Simulation summary

Compound & System & Functional & Remark & Formation energy at charge 0 [eV] & Formation energy at charge -1 [eV] \\
\hline
molecular O$_2$ interstitial defect in low-density a-InGaZnO$_4$ (4.75 g/cc) & adjacent to a void, where the charge 0 state is a triplet O$_2$ molecule with no metal bound to either O, Fermi energy at the conduction band edge, relative to gaseous O$_2$ & HISS & a learned potential made the glass; not checked against measurements, and a related check on crystals missed; without dispersion; one site in one model & -0.02 & -1.07 \\